compound; space group; system; functional; result
rubidium iridium oxide Rb4IrO4; C2/m, #12; -; MACE-MPA-0+D3(BJ) (machine-learned potential); E_f -1.4 eV per atom
ScGeTaO6; P42nm, #102; -; PBEsol; "hole conductivity effective mass (directional harmonic mean) 1.908 m_0; modulus of rigidity (Hill average) 107.1 GPa; VRH Young's modulus 275.4 GPa; stiffness matrix element C11 279.9 GPa; stiffness matrix element C12 180.1 GPa"
HfSbTe4; C2/m, #12; 2D sheet, 1 ML; rVV10; electronic DOS in a window of about ±0.2 eV centered on the Fermi energy 0.496 states/eV per atom
intermetallic TiRhCu(110) slab; I4mm, #107; slab thickness = 11.1 Å; BLYP; vacuum work function 4.1 eV